Calculated properties

crystal & system & theory & remark & result \\
\hline
nitrogen on the oxygen site near the Al$_2$O$_3$/Al$_{0.25}$Ga$_{0.75}$N(0001) interface & 2.8 Å into the amorphous Al2O3 from interface 1, the Ga face, (0001), of Al0.25Ga0.75N against Al2O3, at a site bonded to 4 Al & DFT (r2SCAN) & one site in one model; includes a wider rearrangement of the stack; its depth differs with its charge; the same calculation in HSE06 missed its lab check & effective U for charge state +2 0.31 eV; effective U for charge state +1 1.21 eV; effective U for charge state 0 -1.08 eV \\
Zn_Si near the a-SiO$_2$/a-InGaZnO$_4$ interface & 0.8 Å into the amorphous SiO2 from interface 2, at a site bonded to 4 O & hybrid DFT (HSE06) & one site in one model; includes a wider rearrangement of the stack; involves a charge at which the stack's own anions bond to each other; not converged with the cell's size; this method missed its lab check & effective U for charge state -1 -0.20 eV \\
Si dangling bond back-bonded to three N atoms near the Si$_3$N$_4$/GaN(1$\bar{1}$00) interface & 4.5 Å into the amorphous Si3N4 from interface 1 & hybrid DFT (HSE06) & one site in one model; this method missed its lab check & effective U for charge state 0 -0.03 eV \\
a P vacancy near the interface of pseudomorphic In0.5Ga0.5As on InP(001) & 5.2 Å into the InP from interface 1, at a site bonded to 4 In & HISS & one site in one model; the same calculation in HSE06 missed its lab check & effective U for charge state +2 -0.31 eV; effective U for charge state +1 1.10 eV; effective U for charge state 0 -0.15 eV \\
a C vacancy near the interface of SiO2 on the polar faces of 4H-SiC (model 3) & 0.7 Å into the 4H-SiC from interface 2, the C face, (000-1), of 4H-SiC against SiO2, at a site bonded to 4 Si & TASK & one site in one model; the defect moves or rebonds away from this site; includes a wider rearrangement of the stack; the same calculation in HSE06 missed its lab check & effective U for charge state 0 6.24 eV; effective U for charge state -1 -2.49 eV \\
interstitial O near the interface of Hf$_{0.5}$Zr$_{0.5}$O$_2$/SiO$_2$ on Si(001) & 0.9 Å into the amorphous SiO2 from interface 1, the upper (001) face of Si against SiO2, bonded to 2 Si at charge +1, bonded to 2 Si at charge -2 & HISS & one site in one model; its rebonding leaves an atom further out short of a bond; the defect moves or rebonds away from this site; not converged with the cell's size; the same calculation in HSE06 missed its lab check & effective U for charge state 0 0.63 eV \\
germanium monovacancy near the interface of HfO$_2$ with the (001) face of germanium & 4.7 Å into the Ge from interface 1, the upper (001) face of Ge against HfO2, at a site bonded to 4 Ge & DFT (r2SCAN) & one site in one model; not converged with the cell's size; the same calculation in HSE06 missed its lab check & effective U for charge state 0 0.34 eV; effective U for charge state -1 0.10 eV; effective U for charge state -2 0.55 eV; effective U for charge state -3 0.28 eV \\
a Si vacancy near the interface of HfO2/SiO2 on Si(001) & 4.4 Å into the Si from interface 1, the upper (001) face of Si against SiO2, at a site bonded to 4 Si & hybrid DFT (HSE06) & one site in one model; a nearby site is lower; a lower state of another sort isn't counted; the defect moves or rebonds away from this site; a broken-symmetry spin state; this method missed its lab check & effective U for charge state -1 0.36 eV \\
substitutional Si on the C site near the Al$_2$O$_3$/4H-SiC(0001) interface & 3.2 Å into the 4H-SiC from interface 2, the C face, (000-1), of 4H-SiC against Al2O3, at a site bonded to 4 Si & HISS & one site in one model; the same calculation in HSE06 missed its lab check & effective U for charge state +1 0.66 eV; effective U for charge state 0 2.93 eV; effective U for charge state -1 -1.22 eV \\
near-interfacial V_O center in the SiO$_2$ (amorphous)/β-Ga$_2$O$_3$($\bar{2}$01) stack & 2.9 Å into the β-Ga2O3 from interface 1, at a site bonded to 4 Ga & hybrid DFT (HSE06) & one site in one model; not converged with the cell's size; this method missed its lab check & effective U for charge state +1 -0.97 eV; effective U for charge state -1 -1.04 eV \\
extra hydrogen atom in an interstitial position near the boundary between SiO$_2$ (amorphous) and MoS$_2$ (monolayer) & 0.4 Å into the monolayer MoS2 from interface 2, bonded to 1 O at charge +1, bonded to 1 S at charge -1 & TASK & one site in one model; the same calculation in HSE06 missed its lab check & effective U for charge state 0 -0.10 eV \\
Zn_Hf near the a-HfO$_2$/a-In$_3$GaZn$_2$O$_8$ interface & 5.4 Å into the amorphous HfO2 from interface 1, at a site bonded to 6 O & HISS & one site in one model; involves a charge at which the stack's own anions bond to each other; the same calculation in HSE06 missed its lab check & effective U for charge state -1 -1.00 eV \\
O_i near the SiO$_2$/Si$_{0.5}$Ge$_{0.5}$(001) interface, Si$_{0.5}$Ge$_{0.5}$ coherently strained to Si & 2.4 Å into the amorphous SiO2 from interface 1, bonded to 2 Si at charge 0, bonded to 2 Si at charge -2 & TASK & one site in one model; includes a wider rearrangement of the stack; the defect moves or rebonds away from this site; not converged with the cell's size; its depth differs with its charge; the same calculation in HSE06 missed its lab check & effective U for charge state -1 -1.07 eV \\
extra O atom at an interstitial site near the amorphous Al$_2$O$_3$/amorphous In$_3$GaZn$_2$O$_8$ interface & 2.4 Å into the amorphous In3GaZn2O8 from interface 1, bonded to 2 Ga + 1 O at charge +2, bonded to 2 Ga + 1 Zn at charge -2 & HISS & one site in one model; the defect moves or rebonds away from this site; its depth differs with its charge; the same calculation in HSE06 missed its lab check & effective U for charge state 0 1.41 eV \\
extra oxygen atom in an interstitial position near the boundary between HfO$_2$ (amorphous) and WSe$_2$ (monolayer) & 0.1 Å into the monolayer WSe2 from interface 1, bonded to 1 Hf + 1 Se at charge 0, bonded to 3 Hf at charge -2 & HISS & one site in one model; includes a wider rearrangement of the stack; the defect moves or rebonds away from this site; not converged with the cell's size; its depth differs with its charge; the same calculation in HSE06 missed its lab check & effective U for charge state -1 -2.22 eV \\
interstitial H near the interface of SiO2 on Si(001) & 0.4 Å into the amorphous SiO2 from interface 1, bonded to 1 O at charge +1, bonded to 1 Si at charge -1 & hybrid DFT (HSE06) & one site in one model; its rebonding leaves an atom further out short of a bond; this method missed its lab check & effective U for charge state 0 -0.24 eV \\